Calculated properties

1. α-cristobalite SiO2(101) surface with 4.9 NH2 groups per nm², etch step (*O)SiF3 + HCl(g) → *OH + SiClF3(g) (HCl breaking the last Si-O back bond; once the site has reacted with 2 HF), 1.63 nm² supercell: r2SCAN+rVV10 (remark: this method missed its lab check on barriers; a higher saddle may lie on the way; a proton is already shared or passed in the adsorbed state; the surface is metastable, as it has a lower form) activation barrier (from the adsorbed state) 1.79 eV